First-principles data

Mg4ZnNi3O8 (P-6m2)
functional: r2SCAN
remark: doubtful: the cell and its end members may not have kept one structure
alloy formation enthalpy from the P3m1 parent compounds MgZnO2 and MgNiO2: -37.61 meV atom⁻¹

NiZnMg2O4 (#6)
functional: r2SCAN
remark: doubtful: the cell and its end members may not have kept one structure
alloy formation enthalpy from the P3m1 parent compounds MgZnO2 and MgNiO2: 23.11 meV atom⁻¹